{"formula": "monoclinic Lu₄AlSiNO₈", "sg": "P2₁/c", "xc": "HSE06 hybrid DFT", "theoretical direct gap Eg,dir [eV]": 5.260, "arithmetic mean of the Voigt and Reuss shear moduli [GPa]": 72.13, "isotropic Young's modulus in the Voigt–Reuss–Hill (VRH) scheme [GPa]": 187.0, "Poisson's ratio (Hill)": 0.297, "polycrystalline longitudinal elastic wave velocity vl [km/s]": 5.696, "polycrystalline shear wave velocity [km/s]": 3.063}
{"formula": "rhombohedral NaLaCu₂I₆", "sg": "R3̄", "xc": "vdW-DF-C09", "remark": "doubtful: it relaxed to a cell whose proportions differ from the given one's by over 8%", "theoretical direct gap Eg,dir [eV]": 2.254}
{"formula": "monoclinic Na₆Si₂O₇", "sg": "P2/c", "case": "+2% (001) biaxial strain", "xc": "DD-r²SCANH", "theoretical direct gap Eg,dir [eV]": 7.537}
{"formula": "CdI2-type SiS₂", "xc": "M06-2X", "theoretical direct gap Eg,dir [eV]": 5.151}